Calculated properties

Zn₄SeS₃ (space group #215), C_S center, chemically ordered alloy by G₀W₀@r2SCAN + r2SCAN relaxation energies (remark: the host's gap may be too narrow; not converged with the cell's size; not checked against measurements) => (-/2-) defect level above the top of the valence band 2.02 eV
zinc-blende GaAs (space group #216), Ni_Ga center, global-minimum configuration found for each charge state by r2SCAN meta-GGA (remark: one charge would lose its carrier to a band) => (-/2-) defect level above the top of the valence band 1.06 eV, pressure coefficient of ε(-1/-2) − EV 4 meV/GPa, pressure coefficient of the (-1/-2) transition level relative to the conduction band, as depth below the CBM 107 meV/GPa [experiment: GaAs (F-43m): defect level above the valence band 0.2 eV (for Ni, acceptor, Ni2+/Ni3+ level, Ga site, Hall effect and photoionization)]